{"formula": "orthorhombic SrGa2S2Se2", "sg": "Cccm, No. 66", "xc": "PBEsol", "heat of formation [eV atom⁻¹]": -1.1}
{"formula": "cubic LiZrRhPb", "sg": "F-43m, No. 216", "xc": "BEEF-vdW", "G_VRH [GPa]": 49.96, "Hill-averaged Young's modulus [GPa]": 130.0, "c11 [GPa]": 151.6, "c12 [GPa]": 87.24, "c44 [GPa]": 67.06}
{"formula": "monoclinic ScVO4", "sg": "P2/c, No. 13", "case": "uniaxial strain ε = -0.8% along [010]", "xc": "r2SCAN", "longest Sc–X distance (X = first-shell neighbor) [Å]": 2.371, "average transverse strain [%]": 0.156}
{"formula": "monoclinic SnGe2Br6", "sg": "C2/m, No. 12", "xc": "rVV10", "heat of formation [eV atom⁻¹]": -0.9}
{"formula": "PbSnSSe", "sg": "R3m", "xc": "PBEsol", "remark": "without LO-TO splitting", "maximum zone-center phonon frequency (no LO-TO splitting) [cm⁻¹]": 225}
{"formula": "orthorhombic LiSb3O4Cl2", "sg": "Amm2, No. 38", "case": "biaxially strained by +3% in the (100) plane, cell otherwise fixed", "xc": "r2SCAN", "strain energy E_s [meV/atom]": 12.10, "mean in-plane stress σ_∥ (positive = tensile) [GPa]": 3.536}
{"formula": "PbHgSeTe", "sg": "P3m1", "xc": "HSE06", "computed energy band gap [eV]": 0.2}
{"formula": "monoclinic AgAl2Se3I", "sg": "Cm, No. 8", "xc": "r2SCAN", "first-shell ⟨d⟩ at the Se site [Å]": 2.488}
{"formula": "rhombohedral ZnGa2Se2", "sg": "R-3m, No. 166", "xc": "PBEsol0", "computed energy band gap [eV]": 2.1}
{"formula": "monoclinic Nb3W2Mo", "sg": "P2/m, No. 10", "xc": "HISS", "volume per atom [A^3/atom]": 17}
{"formula": "Mg2STe", "sg": "I-42d", "case": "at 1 GPa", "xc": "vdW-DF3-opt2", "computed energy band gap [eV]": 2.5}
{"formula": "trigonal K2ThBr6", "sg": "P-31m, No. 162", "xc": "HSE06+D3(BJ)", "wavenumber of the lowest-lying optical phonon at the Brillouin zone centre (negative if imaginary) [cm⁻¹]": -28.68}
{"formula": "Mg2ScPd2", "sg": "C2/m", "case": "-0.8% uniaxial strain along [001]", "xc": "HSE06", "wavenumber of the lowest-lying optical phonon at the Brillouin zone centre (negative if imaginary) [cm⁻¹]": 78.87}
{"formula": "tetragonal RbLi2F3", "sg": "I4/mmm, No. 139", "xc": "PBEsol", "computed min. direct gap [eV]": 7.287}
{"formula": "WNbMo6", "sg": "Amm2", "xc": "r2SCAN", "DOS within ~0.2 eV of E_F [states/eV per atom]": 0.532}
{"formula": "tetragonal Mg6CuGa", "sg": "I4/mmm, No. 139", "xc": "PBEsol", "wavenumber of the lowest-lying optical phonon at the Brillouin zone centre (negative if imaginary) [cm⁻¹]": 53.74}